LDA predicts that NbVC [P3m1] (remark: without LO-TO splitting) has a highest Γ-point phonon frequency of 668 cm^-1.
HSE06@PBE gives a (110) slab of GaP (gallium phosphide) (3.9 Å thick) a calculated VBM–CBM gap of 2.6 eV. When bulk GaP (F-43m) is measured, the band gap is 2.24 eV (300 K).
HSE06@PBE predicts that Ga2Al3P4As(010) surface [Cm] (3.9 Å thick) has a calculated minimum direct band gap of 2.933 eV.
PBE+D3(BJ) predicts that a sheet of Bi3SbTe6 [Pm] (1 layer) has a CBM depth below vacuum of 4.3 eV.
LDA predicts that BeZnO2(11-20) surface [P3m1] (8.9 Å thick) (remark: doubtful: it includes the strain energy of another functional's geometry) has a surface energy σ of 0.9 J m-2.
LDA predicts that a free-standing 2D crystal of TaSnSe4 [P2/m] (2-layer stack) has a workfunction of 5.7 eV.
r²SCAN predicts that a neutral La vacancy (V_La) in LaCu2Ge2 [I4/mmm] (vs. pure elements, 25 atoms/cell) (remark: doubtful: it includes the strain energy of another functional's geometry) has a formation energy E_f of 4.7 eV.
HSE06@PBE gives a free-standing 2D crystal of Ge2SbInS5 [P3m1] (layer count 1) (remark: doubtful) an ionization potential of 5.8 eV.
r²SCAN predicts that chalcopyrite magnesium silicon phosphide(110) surface (16.2 Å thick) has a calculated minimum direct band gap of 1.400 eV. In the lab, bulk MgSiP2 (chalcopyrite, I-42d) shows a band gap of 2.03 eV.
r²SCAN gives NiAs-type titanium monosulfide(10-10) surface (11.0 Å thick) an average DOS within approximately ±0.2 eV of the Fermi level of 0.840 states/eV per atom.
PET-OMat-S (machine-learned potential) gives Ag2CuAl [I-4m2] a volume of 16 Å³ per atom.
PBEsol predicts that S phase (MgCuAl2) has an average DOS within approximately ±0.4 eV of the Fermi level of 0.267 states/eV per atom.
r²SCAN predicts that Cu3TaSe3S [R3m] has a volume of 22 Å³ per atom.
LAK predicts that a neutral Hf vacancy (V_Hf) (site 2 of 2) in HfZrS2Te2 [Pm] (vs. pure elements, 24 atoms/cell) (remark: doubtful: it includes the strain energy of another functional's geometry) has a formation energy E_f of 4.5 eV.
SevenNet-l3i5 (machine-learned potential) gives Si at the As position (Si_As) (site 2 of 3) in In3Ga2AlAs6 [P-4m2] (substituted fraction x = 1/12) an energy of substitution of 1.1 eV.
MACE-MPA-0+D3(BJ) (machine-learned potential) gives Sn3ZnO4 [Pmm2] (remark: without LO-TO splitting) a highest Γ-point phonon frequency of 530 cm^-1.
TPSS predicts that neutral antisite vanadium on the Fe sublattice in V2FePd [P4/mmm] (supercell of 32 atoms) has an average DOS within approximately ±0.4 eV of the Fermi level of 1.122 states/eV per atom.
PBE gives a neutral O vacancy (3-fold site) in monoclinic ZrO2 [P21/c] (24-atom cell, Zr-rich) (remark: doubtful: it includes the strain energy of another functional's geometry) a formation energy E_f of 0.9 eV.
HSE06+D3(BJ) predicts that θ-alumina(100) surface [C2/m] (5.8 Å thick) has a calculated minimum direct band gap of 5.896 eV. Measurements on bulk Al2O3 (α, R-3c) find a band gap of 8.8 eV (direct).
r2SCAN+D3(BJ) gives AlCu(100) surface [C2/m] (3.8 Å thick) (remark: doubtful: it includes the strain energy of another functional's geometry) a surface energy σ of 1.7 J m-2.
PBEsol+D3(BJ) predicts that the (110) surface of gamma-CuBr [F-43m] (4.0 Å film) has a CBM depth below vacuum of 3.3 eV.
WC predicts that rosiaite-type strontium metaantimonate has a ΔHf of -1.9 eV/atom.
r²SCAN gives PdNiSi2(010) surface [Pmmn] (8.2 Å thick) an average DOS within approximately ±0.2 eV of the Fermi level of 0.297 states/eV per atom.
r²SCAN gives SnGeSiN4(010) surface [P21/m] (4.7 Å thick) a mean NN distance of 1.761 Å, a film thickness (nucleus to nucleus) of 3.752 Å and a smallest interatomic separation of 1.619 Å.
PBEsol gives Al6SbP2As3 [Cm] (remark: doubtful: it includes the strain energy of another functional's geometry) an alloy formation enthalpy from the R3m parent compounds Al2PAs and Al2SbAs of 0.081 meV atom⁻¹.
PBE predicts that t-tellurium (remark: doubtful) has a mean NN distance of 2.887 Å and a smallest interatomic separation of 2.887 Å.
PBE predicts that a neutral In vacancy (V_In) (site 1 of 3) in In3AlP3As [Pm] (vs. pure elements, 32 atoms/cell) has a formation energy E_f of 4.1 eV.
PBEsol gives tetragonal germanium disulfide(110) surface [I-42d] (13.8 Å thick) an ionization potential of 6.6 eV.
r²SCAN gives Br substituting for S (next to 3 Mg and 1 Zn) in Mg2CdZnS4 [R3m] (1 in 16) (remark: doubtful) an energy of substitution of 1.9 eV.
MACE-MPA-0 (machine-learned potential) predicts that tetragonal lanthanum niobate(001) surface (11.5 Å thick) has a surface energy σ of 0.7 J m-2.
r2SCAN+rVV10 gives a neutral Ta vacancy (next to 8 Ta) in Ta3Nb [Fm-3m] (32-atom cell) an average DOS within approximately ±0.4 eV of the Fermi level of 1.168 states/eV per atom.
revPBE+D3 predicts that h-magnesium oxide [P63/mmc] has a calculated VBM–CBM gap of 3.3 eV. In experiments on MgO (rock salt, Fm-3m), the band gap is 7.7 eV.